First-principles data

When gaseous ZrClBr3⁺ (doublet, cation of: tribromochlorozirconium) is calculated with ωB97X-D3(BJ), the largest Br-Zr-Cl angle is 116 degrees.